r2SCAN+rVV10 predicts that tetrakis(dimethylamido)hafnium adsorbed on a full inhibitor layer of CF3C2H4SH (bound by CF3C2H4SH → C3H4SF3* + ½ H2; 6.1 per nm²), less one molecule per cell, on clean (110) surface of tungsten (slab cell with a surface area of 1.48 nm²) (remark: the reference layer relaxed to a lower form) has a nearest-neighbor distance from the molecule's H to inhibitor F of 2.44 Å, a h(Hf) of the precursor above the uppermost heavy atom of the unperturbed layer of 3.0 Å and a total Bader charge of the adsorbed molecule of 0.20 e.